{"formula": "orthorhombic Pd3Cu2Al", "sg": "Cmmm", "xc": "r²SCAN", "ratio of absorption cross-section to particle volume for a small sphere suspended in water at wavelengths of 400 to 700 nm [μm²/μm³]": 22, "ratio of absorption cross-section to particle volume for a small sphere suspended in water at wavelengths of 700 to 1350 nm [μm²/μm³]": 4.9}
{"formula": "tetragonal ZrAgSn2", "sg": "P4/nmm", "xc": "r²SCAN", "ratio of absorption cross-section to particle volume for a small sphere suspended in water at wavelengths of 400 to 700 nm [μm²/μm³]": 13, "ratio of absorption cross-section to particle volume for a small sphere suspended in water at wavelengths of 700 to 1350 nm [μm²/μm³]": 4.4}
{"formula": "tetragonal ZrTiGe2Sb2", "sg": "P4mm", "xc": "r²SCAN", "ratio of absorption cross-section to particle volume for a small sphere suspended in water at wavelengths of 400 to 700 nm [μm²/μm³]": 8.4, "ratio of absorption cross-section to particle volume for a small sphere suspended in water at wavelengths of 700 to 1350 nm [μm²/μm³]": 4.7}
{"formula": "tetragonal Nb2AuIn", "sg": "I4/mmm", "xc": "r²SCAN", "ratio of absorption cross-section to particle volume for a small sphere suspended in water at wavelengths of 400 to 700 nm [μm²/μm³]": 12, "ratio of absorption cross-section to particle volume for a small sphere suspended in water at wavelengths of 700 to 1350 nm [μm²/μm³]": 5.9}
{"formula": "orthorhombic LaIrAl4", "sg": "Cmcm", "xc": "r²SCAN", "ratio of absorption cross-section to particle volume for a small sphere suspended in water at wavelengths of 400 to 700 nm [μm²/μm³]": 17, "ratio of absorption cross-section to particle volume for a small sphere suspended in water at wavelengths of 700 to 1350 nm [μm²/μm³]": 4.5}
{"formula": "monoclinic La4P2TeSe", "sg": "P2/m", "xc": "r²SCAN+rVV10", "ratio of absorption cross-section to particle volume for a small sphere suspended in water at wavelengths of 400 to 700 nm [μm²/μm³]": 7.9, "ratio of absorption cross-section to particle volume for a small sphere suspended in water at wavelengths of 700 to 1350 nm [μm²/μm³]": 20}
{"formula": "tetragonal ZrIrAl5", "sg": "P4/mmm", "xc": "r²SCAN", "ratio of absorption cross-section to particle volume for a small sphere suspended in water at wavelengths of 400 to 700 nm [μm²/μm³]": 16, "ratio of absorption cross-section to particle volume for a small sphere suspended in water at wavelengths of 700 to 1350 nm [μm²/μm³]": 7.0}
{"formula": "cubic Al3Si", "sg": "Pm-3m", "xc": "r²SCAN", "ratio of absorption cross-section to particle volume for a small sphere suspended in water at wavelengths of 400 to 700 nm [μm²/μm³]": 2.7, "ratio of absorption cross-section to particle volume for a small sphere suspended in water at wavelengths of 700 to 1350 nm [μm²/μm³]": 0.71}
{"formula": "orthorhombic ruthenium monoboride (RuB)", "sg": "Immm", "xc": "r²SCAN", "ratio of absorption cross-section to particle volume for a small sphere suspended in water at wavelengths of 400 to 700 nm [μm²/μm³]": 14, "ratio of absorption cross-section to particle volume for a small sphere suspended in water at wavelengths of 700 to 1350 nm [μm²/μm³]": 6.5}
{"formula": "cubic Cu2Sn", "sg": "Fd-3m", "xc": "r²SCAN", "ratio of absorption cross-section to particle volume for a small sphere suspended in water at wavelengths of 400 to 700 nm [μm²/μm³]": 10, "ratio of absorption cross-section to particle volume for a small sphere suspended in water at wavelengths of 700 to 1350 nm [μm²/μm³]": 3.1}
{"formula": "monoclinic SrMg3Pt2", "sg": "C2/m", "xc": "r²SCAN", "ratio of absorption cross-section to particle volume for a small sphere suspended in water at wavelengths of 400 to 700 nm [μm²/μm³]": 28, "ratio of absorption cross-section to particle volume for a small sphere suspended in water at wavelengths of 700 to 1350 nm [μm²/μm³]": 4.8}
{"formula": "tetragonal MgTiCu4Al2", "sg": "P4/mmm", "xc": "r²SCAN", "ratio of absorption cross-section to particle volume for a small sphere suspended in water at wavelengths of 400 to 700 nm [μm²/μm³]": 13, "ratio of absorption cross-section to particle volume for a small sphere suspended in water at wavelengths of 700 to 1350 nm [μm²/μm³]": 5.0}